With r²SCAN, we obtain for an O atom (bonded to 3 In and 1 Zn; 3.08 Å from the defect) at interstitial H (charge -1; as H on metal; nearest metals In at 1.8 Å, In at 2.0 Å, Ga at 3.0 Å, Ga at 3.0 Å and In at 3.1 Å) in amorphous InGaZnO4 (a-InGaZnO4) (remark: not checked against measurements; a learned potential made the glass; usually not the lowest form at this charge; includes a lasting rearrangement of the glass; without the cell's charged background, about 0.2 eV higher per unit of positive charge; with the core hole its sign may differ) an initial-state O 1s core-level binding energy shift relative to the O average in the defect-free film of 0.22 eV and a ΔE_B(O 1s, initial state) with respect to the same site in the defect-free cell of -0.18 eV.